Calculated properties

1. amorphous Si$_2$N$_2$O terminated with 1.7 NH$_2$, 3.4 OH and 3.4 NH per nm², C atom (bonded to H, O and C, and to N of the surface) of intact adsorbed butanal, coverage 0.85 per nm²: r2SCAN on r2SCAN+rVV10 geometries (remark: one small patch, and a learned potential made the glass; the surface is metastable, as it has a lower form) ground-state Bader charge of C 0.86 e, QTAIM charge of C in the presence of the core hole, including the hole's charge -0.26 e, ΔN$_{Bader}$ of the adsorbate (core-hole state minus ground state, overestimates charge transfer) 0.64
2. hydroxyl-terminated α-Al$_2$O$_3$(0001) at a bridging OH coverage of 15.3 nm⁻², C atom (in a molecule with no bond to the surface; bonded to 3 H and C; one of 4 alike) of intact adsorbed SiH2(NEt2)2, coverage 0.73 per nm²: r2SCAN on r2SCAN+rVV10 geometries ground-state Bader charge of C 0.02 e, QTAIM charge of C in the presence of the core hole, including the hole's charge -1.10 e, ΔN$_{Bader}$ of the adsorbate (core-hole state minus ground state, overestimates charge transfer) 0.06, peak-to-peak variation of the initial-state carbon 1s shift among like atoms 0.16 eV
3. bare NiSi(010), in the setting Pnma, whose b is the shortest axis, C atom (bonded to 3 H and N; C-N 1.45 Å; one of 8 alike) of intact adsorbed Ta(NMe2)5, coverage 0.44 per nm²: r2SCAN on r2SCAN+rVV10 geometries (remark: the thin slab distorts; the surface is metastable, as it has a lower form; at best metastable, as a reacted form is lower; the hole is probably overscreened in this small cell; a charge-transfer final state, so the main line may lie higher) QTAIM charge of C in the presence of the core hole, including the hole's charge -0.80 e, ΔN$_{Bader}$ of the adsorbate (core-hole state minus ground state, overestimates charge transfer) 0.66
4. low-cristobalite SiO$_2$ (101) facet carrying trimethylsilyloxy groups at 2.4/nm² and OH at 2.4/nm², C atom (in a molecule with no bond to the surface; bonded to 3 H and Hf) of intact adsorbed Hf(MeCp)2Me(OMe), coverage 0.61 per nm²: r2SCAN on r2SCAN+rVV10 geometries (remark: one of several forms of this termination) ground-state Bader charge of C -0.38 e, QTAIM charge of C in the presence of the core hole, including the hole's charge -1.21 e, ΔN$_{Bader}$ of the adsorbate (core-hole state minus ground state, overestimates charge transfer) 0.04
5. 4H-carborundum (P6$_3$mc), substitutional Ga on the Si site next to substitutional P on the Si site, 4H polytype, charge 0, on the Si site with 4 C at 1.89 to 1.90 Å and the Si site with 4 C at 1.88 to 1.89 Å: DFT-r2SCAN Bader charge of one C atom 1.1 Å from the defect center -2.36 e, q$_{Bader}$(C) averaged over 2 atoms 2.4 Å from the defect center -2.50 e, q$_{Bader}$(C) averaged over 2 atoms 2.5 Å from the defect center -2.56 e, q$_{Bader}$(Si) averaged over 4 atoms 2.7 Å from the defect center 2.77 e, Bader charge of one C atom 3.2 Å from the defect center -2.53 e, Bader charge of one C atom 3.4 Å from the defect center -2.55 e
6. bare Ir(111), C atom (bonded to H, 2 C and Ir; one of 5 alike) of intact adsorbed (1,3-cyclohexadiene)(methylcyclopentadienyl)iridium, coverage 0.98 per nm²: r2SCAN on r2SCAN+rVV10 geometries (remark: partly dissociated, with a bond stretched by over 18%) ground-state Bader charge of C -0.12 e, QTAIM charge of C in the presence of the core hole, including the hole's charge -1.15 e, ΔN$_{Bader}$ of the adsorbate (core-hole state minus ground state, overestimates charge transfer) 0.88, peak-to-peak variation of the initial-state carbon 1s shift among like atoms 0.63 eV
7. Ge(100)-(2×1), with one OH and one H on each dimer, and every OH on the same side of the row, C atom (in C8H25HfN4; bonded to 3 H and N; C-N 1.45 Å; one of 4 alike) of reacted Hf(NMe2)4 (turned into C8H26HfN4O (with H2O from the slab, on Ge and O)), coverage 0.78 per nm²: r2SCAN on r2SCAN+rVV10 geometries (remark: other products may be lower) ground-state Bader charge of C 0.41 e, QTAIM charge of C in the presence of the core hole, including the hole's charge -0.77 e, ΔN$_{Bader}$ of the adsorbate (core-hole state minus ground state, overestimates charge transfer) 0.18, peak-to-peak variation of the initial-state carbon 1s shift among like atoms 0.34 eV
8. clean anatase TiO$_2$(101) surface, C atom (bonded to 2 O and C) of intact adsorbed acetic acid, coverage 0.86 per nm²: r2SCAN on r2SCAN+rVV10 geometries (remark: less sure, as electrons probably drifted into a level that the hole pulls down) QTAIM charge of C in the presence of the core hole, including the hole's charge 0.50 e, ΔN$_{Bader}$ of the adsorbate (core-hole state minus ground state, overestimates charge transfer) 0.24
9. bare, unpassivated ($\bar{1}$11) surface of the monoclinic polymorph of HfO$_2$, C atom (bonded to O and 2 C, and to O of the surface) of intact adsorbed acetone, coverage 0.76 per nm²: r2SCAN on r2SCAN+rVV10 geometries (remark: a bond of the surface opens) ground-state Bader charge of C 1.06 e, QTAIM charge of C in the presence of the core hole, including the hole's charge -0.05 e, ΔN$_{Bader}$ of the adsorbate (core-hole state minus ground state, overestimates charge transfer) 0.62
10. molybdenum (Mo) (Im$\bar{3}$m), (100) cleavage through a layer of interstitial C, 2.52 C per nm² or 1 per 4 primitive cells of the plane, neutral cell, cut between atomic planes 1.58 Å apart, with C in the crystal before cleaving: DFT-r2SCAN (remark: r2SCAN probably overstates the clean faces' magnetism) q$_{Bader}$(C) -1.53 e, shortest carbon-molybdenum distance 1.966 Å, expansion perpendicular to the sheet 0.23 Å
11. dimerized Si(100) (2×1) with a monolayer of H, one on each dimer atom, C atom (in C5H7NiO2; bonded to O and 2 C; one of 2 alike) of the adsorbed product of the step Si-H* + Ni(acac)2 → Si-Ni(acac)* + Hacac, coverage 0.85 per nm²: r2SCAN on r2SCAN+rVV10 geometries (remark: the product may have lower forms) ground-state Bader charge of C 0.73 e, peak-to-peak variation of the initial-state carbon 1s shift among like atoms 0.05 eV
12. clean Al(111), C atom (bonded to 3 H and C; one of 2 alike) of intact adsorbed AlMe2(OiPr), coverage 0.91 per nm²: r2SCAN on r2SCAN+rVV10 geometries (remark: the hole is probably overscreened in this small cell) QTAIM charge of C in the presence of the core hole, including the hole's charge -1.09 e, ΔN$_{Bader}$ of the adsorbate (core-hole state minus ground state, overestimates charge transfer) 0.47
13. clean Cu(111), C atom (in C10H14CuO4; bonded to 3 H and C; one of 4 alike) of the adsorbed product of the step Cu(acac)2 → Cu(acac)* + acac*, coverage 1.14 per nm²: r2SCAN on r2SCAN+rVV10 geometries (remark: the product may have lower forms) ground-state Bader charge of C 0.06 e, peak-to-peak variation of the initial-state carbon 1s shift among like atoms 0.07 eV
14. bare Ta(110), C atom (in C5H5Ru; bonded to H, 2 C and Ru; one of 5 alike) of the adsorbed product of the step RuCp2 → Ru(C5H5)* + C5H5*, coverage 0.81 per nm²: r2SCAN on r2SCAN+rVV10 geometries (remark: the product may have lower forms) ground-state Bader charge of C -0.15 e, QTAIM charge of C in the presence of the core hole, including the hole's charge -1.25 e, ΔN$_{Bader}$ of the adsorbate (core-hole state minus ground state, overestimates charge transfer) 0.79, peak-to-peak variation of the initial-state carbon 1s shift among like atoms 0.09 eV
15. beta-Si$_3$N$_4$ (0001) (clean surface), C atom (in C8H12Pt; bonded to 3 H and Pt; C-Pt 2.00 Å) of reacted Pt(MeCp)Me3 (split into C9H15Pt (on N and Si) and H (on N)), coverage 0.67 per nm²: r2SCAN on r2SCAN+rVV10 geometries (remark: the surface is metastable, as it has a lower form; other products may be lower) ground-state Bader charge of C -0.13 e, QTAIM charge of C in the presence of the core hole, including the hole's charge -0.99 e, ΔN$_{Bader}$ of the adsorbate (core-hole state minus ground state, overestimates charge transfer) 0.23
16. bare, unpassivated (111) Cu$_2$O, C atom (in CH3O3S; bonded to 3 H and S) of reacted MeSO3H (split into CH3O3S (on Cu) and H (on O)), coverage 0.81 per nm²: r2SCAN on r2SCAN+rVV10 geometries (remark: another termination may be more stable; the surface is metastable, as it has a lower form; includes a rearrangement of the slab; other products may be lower; less sure, as electrons probably drifted into a level that the hole pulls down) QTAIM charge of C in the presence of the core hole, including the hole's charge -1.17 e, ΔN$_{Bader}$ of the adsorbate (core-hole state minus ground state, overestimates charge transfer) 0.16